Formula; Symmetry; Functional; Result
KTbCr2O8; P212121; r²SCAN shifted to the HSE06 gap; "refractive index at long wavelengths 2.03; electronic permittivity 4.13; refractive index at 589 nm 2.11; birefringence at long wavelengths 0.037; birefringence at 589 nm 0.040; Abbe number 17"
AcInO2Se; P21/m; r²SCAN shifted to the HSE06 gap; "refractive index at long wavelengths 2.10; electronic permittivity 4.39; refractive index at 589 nm 2.18; birefringence at long wavelengths 0.177; birefringence at 589 nm 0.204; onset of direct absorption at 1 per μm 2.87 eV"
Zn2(TeO3)Cl2; Pccn; r²SCAN+rVV10 shifted to the HSE06 gap; "refractive index at long wavelengths 1.85; electronic permittivity 3.40; refractive index at 589 nm 1.88; birefringence at long wavelengths 0.023; birefringence at 589 nm 0.026; Abbe number 31"
K2NiH6 (potassium nickel hydride); Fm-3m; r²SCAN shifted to the HSE06 gap; "refractive index at long wavelengths 1.70; electronic permittivity 2.90; refractive index at 589 nm 1.75; Abbe number 22; onset of direct absorption at 1 per μm 4.89 eV; calculated onset above band gap 0.26 eV"
Na7Fe3O8 (sodium iron oxide); P-1; r²SCAN+U shifted to the HSE06 gap; "refractive index at long wavelengths 1.76; electronic permittivity 3.11; refractive index at 589 nm 1.82; birefringence at long wavelengths 0.048; birefringence at 589 nm 0.054; Abbe number 19"
Na2Ru(OH)6; P-3; r²SCAN+rVV10 shifted to the HSE06 gap; "refractive index at long wavelengths 1.76; electronic permittivity 3.10; refractive index at 589 nm 1.81; birefringence at long wavelengths 0.064; birefringence at 589 nm 0.070; onset of direct absorption at 1 per μm 2.39 eV"
ZnGe(PO4)2; C2/m; r²SCAN shifted to the HSE06 gap; "refractive index at long wavelengths 1.71; electronic permittivity 2.92; refractive index at 589 nm 1.72; birefringence at long wavelengths 0.037; birefringence at 589 nm 0.038; Abbe number 71"
monoclinic TmO(OH); -; r²SCAN shifted to the HSE06 gap; "refractive index at long wavelengths 1.82; electronic permittivity 3.33; refractive index at 589 nm 1.85; birefringence at long wavelengths 0.048; birefringence at 589 nm 0.049; Abbe number 55"
Na5AmO6 (sodium americium oxide); C2/m; r²SCAN shifted to the HSE06 gap; "refractive index at long wavelengths 1.87; electronic permittivity 3.51; refractive index at 589 nm 1.92; birefringence at long wavelengths 0.009; birefringence at 589 nm 0.010; Abbe number 24"
GdAgTe2; P-421m; r²SCAN+rVV10 shifted to the HSE06 gap; "refractive index at long wavelengths 3.08; electronic permittivity 9.46; refractive index at 589 nm 3.89; birefringence at long wavelengths 0.092; birefringence at 589 nm 0.110; onset of direct absorption at 1 per μm 1.90 eV"
Rb2EuCl4; I4/mmm; r²SCAN+rVV10 shifted to the HSE06 gap; "refractive index at long wavelengths 1.58; electronic permittivity 2.49; refractive index at 589 nm 1.61; birefringence at long wavelengths 0.019; birefringence at 589 nm 0.034; onset of direct absorption at 1 per μm 2.93 eV"
Sr3LaV3O12 (strontium lanthanum vanadium oxide); Cm; r²SCAN shifted to the HSE06 gap; "refractive index at long wavelengths 1.98; electronic permittivity 3.92; refractive index at 589 nm 2.03; birefringence at long wavelengths 0.039; birefringence at 589 nm 0.042; Abbe number 31"
CaGa2O(BO3)2; R32; r²SCAN shifted to the HSE06 gap; "refractive index at long wavelengths 1.58; electronic permittivity 2.49; refractive index at 589 nm 1.59; birefringence at long wavelengths 0.025; birefringence at 589 nm 0.026; Abbe number 60"
Sr2EuV2O8; R-3m; r²SCAN shifted to the HSE06 gap; "refractive index at long wavelengths 2.15; electronic permittivity 4.61; refractive index at 589 nm 1.92; birefringence at long wavelengths 0.127; birefringence at 589 nm 0.063; onset of direct absorption at 1 per μm 1.65 eV"
NaLi2VSe4 (sodium lithium vanadium selenide); I-42m; r²SCAN+rVV10 shifted to the HSE06 gap; "refractive index at long wavelengths 2.49; electronic permittivity 6.21; refractive index at 589 nm 3.21; birefringence at long wavelengths 0.010; birefringence at 589 nm 0.178; onset of direct absorption at 1 per μm 2.18 eV"
LiCa2ScSe4; P2/m; r²SCAN shifted to the HSE06 gap; "refractive index at long wavelengths 2.46; electronic permittivity 6.04; refractive index at 589 nm 2.67; birefringence at long wavelengths 0.115; birefringence at 589 nm 0.177; onset of direct absorption at 1 per μm 3.06 eV"
silver hexafluorotitanate (Ag2TiF6); P42/mnm; r²SCAN shifted to the HSE06 gap; "refractive index at long wavelengths 1.65; electronic permittivity 2.72; refractive index at 589 nm 1.68; birefringence at long wavelengths 0.008; birefringence at 589 nm 0.007; Abbe number 27"
Tl3Y2BiS6 (thallium yttrium bismuth sulfide); C2/m; r²SCAN+rVV10 shifted to the HSE06 gap; "refractive index at long wavelengths 2.85; electronic permittivity 8.14; refractive index at 589 nm 3.21; birefringence at long wavelengths 0.058; birefringence at 589 nm 0.076; onset of direct absorption at 1 per μm 2.44 eV"
NaTlHfF6 (sodium thallium hafnium fluoride); P-31c; r²SCAN shifted to the HSE06 gap; "refractive index at long wavelengths 1.51; electronic permittivity 2.28; refractive index at 589 nm 1.53; birefringence at long wavelengths 0.002; birefringence at 589 nm 0.002; Abbe number 48"
RbSrTiBr6; Cc; r²SCAN+U+rVV10 shifted to the HSE06 gap; "refractive index at long wavelengths 1.88; electronic permittivity 3.53; refractive index at 589 nm 1.94; birefringence at long wavelengths 0.036; birefringence at 589 nm 0.044; onset of direct absorption at 1 per μm 2.73 eV"
C10H8BrN3O2; P-1; r²SCAN+rVV10 shifted to the HSE06 gap; "refractive index at long wavelengths 1.85; electronic permittivity 3.43; refractive index at 589 nm 1.92; birefringence at long wavelengths 0.328; birefringence at 589 nm 0.415; Abbe number 14"
Cs2UBr2Cl4; I4/mmm; r²SCAN+U shifted to the HSE06 gap; "refractive index at long wavelengths 1.71; electronic permittivity 2.92; refractive index at 589 nm 1.74; birefringence at long wavelengths 0.015; birefringence at 589 nm 0.018; Abbe number 35"
C6H9N3OS; P21/c; r²SCAN+rVV10 shifted to the HSE06 gap; "refractive index at long wavelengths 1.82; electronic permittivity 3.31; refractive index at 589 nm 1.88; birefringence at long wavelengths 0.223; birefringence at 589 nm 0.271; Abbe number 19"
Rb3Tl2PuO6 (rubidium thallium plutonium oxide); C2/m; r²SCAN shifted to the HSE06 gap; "refractive index at long wavelengths 2.12; electronic permittivity 4.48; refractive index at 589 nm 2.24; birefringence at long wavelengths 0.132; birefringence at 589 nm 0.180; Abbe number 11"
TlOs(PO4)2; P-3; r²SCAN shifted to the HSE06 gap; "refractive index at long wavelengths 1.99; electronic permittivity 3.97; refractive index at 589 nm 2.15; birefringence at long wavelengths 0.037; birefringence at 589 nm 0.133; onset of direct absorption at 1 per μm 2.33 eV"
potassium trithioantimonate(III) (K3SbS3); P213; r²SCAN+rVV10 shifted to the HSE06 gap; "refractive index at long wavelengths 2.04; electronic permittivity 4.15; refractive index at 589 nm 2.14; Abbe number 13; onset of direct absorption at 1 per μm 3.65 eV; calculated onset above band gap 0.10 eV"
CsRbLi4Sb2; Pmm2; r²SCAN+rVV10 shifted to the HSE06 gap; "refractive index at long wavelengths 2.47; electronic permittivity 6.10; refractive index at 589 nm 3.02; birefringence at long wavelengths 0.041; birefringence at 589 nm 0.290; onset of direct absorption at 1 per μm 1.93 eV"
Ca2CeH8 (calcium cerium hydride); Immm; r²SCAN shifted to the HSE06 gap; "refractive index at long wavelengths 2.44; electronic permittivity 5.98; refractive index at 589 nm 2.86; birefringence at long wavelengths 0.221; birefringence at 589 nm 0.479; onset of direct absorption at 1 per μm 2.24 eV"
Tl3ReClF6; P4/mbm; r²SCAN shifted to the HSE06 gap; "refractive index at long wavelengths 1.82; electronic permittivity 3.31; refractive index at 589 nm 1.85; birefringence at long wavelengths 0.021; birefringence at 589 nm 0.024; Abbe number 33"
RaSbO2At; Cmcm; r²SCAN shifted to the HSE06 gap + SOC; "refractive index at long wavelengths 2.15; electronic permittivity 4.63; refractive index at 589 nm 2.25; birefringence at long wavelengths 0.071; birefringence at 589 nm 0.067; Abbe number 15"
Cs2SnICl3; I4mm; r²SCAN+rVV10 shifted to the HSE06 gap; "refractive index at long wavelengths 1.98; electronic permittivity 3.91; refractive index at 589 nm 2.46; birefringence at long wavelengths 0.098; birefringence at 589 nm 0.665; onset of direct absorption at 1 per μm 2.05 eV"
C15H16O4S; P-1; r²SCAN+rVV10 shifted to the HSE06 gap; "refractive index at long wavelengths 1.74; electronic permittivity 3.04; refractive index at 589 nm 1.78; birefringence at long wavelengths 0.270; birefringence at 589 nm 0.301; Abbe number 25"